According to r²SCAN, La6Ga2BC in Cm (remark: doubtful: the cell and its end members may not have kept one structure) has a ΔE_mix vs. C2/m La3GaC and C2/m La3GaB of 0.570 meV atom⁻¹.